Computed values

Calculations on C14H14B2N2O12Pt (P-1) (at 1.5 GPa) with r²SCAN+D3(BJ) yield a lowest optical phonon at the zone centre (negative if imaginary) of 41.72 cm⁻¹.
With GGA-PBEsol, we obtain for PtCuGaMg (F-43m) a lowest optical phonon at the zone centre (negative if imaginary) of 95.42 cm⁻¹.